Calculated properties

r²SCAN gives BaPd<sub>3</sub>Sn<sub>2</sub> in P6mm, hexagonal an average Ba Bader charge of 1.28 e, an average Pd Bader charge of -0.62 e and an average Sn Bader charge of 0.29 e. r²SCAN gives Sr<sub>2</sub>AgAu in Pmc2<sub>1</sub>, orthorhombic an average Sr Bader charge of 1.32 e, an average Ag Bader charge of -1.13 e and an average Au Bader charge of -1.50 e.